{"formula": "rhombohedral PtN2O2", "sg": "#166", "xc": "MACE-MPA-0+D3(BJ) (machine-learned potential)", "remark": "without LO-TO splitting", "highest-frequency Γ mode without LO–TO splitting [cm^-1]": 2485}
{"formula": "cubic ZrC", "case": "+2% [111] uniaxial strain, lateral dimensions fixed", "xc": "HSE", "remark": "without LO-TO splitting", "highest-frequency Γ mode without LO–TO splitting [cm^-1]": 406, "experimental value": "unstrained ZrC (Fm-3m): zone-centre TO phonon = 13 THz (zone-centre optical mode, TO and LO not distinguished)"}
{"formula": "ScNbO4", "sg": "Cmc21", "case": "+2.4% biaxial strain in the (001) plane", "xc": "GGA-PBEsol", "remark": "without LO-TO splitting", "highest-frequency Γ mode without LO–TO splitting [cm^-1]": 928}
{"formula": "AgCo2Al3", "sg": "P4/mmm", "xc": "r²SCAN", "remark": "without LO-TO splitting", "highest-frequency Γ mode without LO–TO splitting [cm^-1]": 383}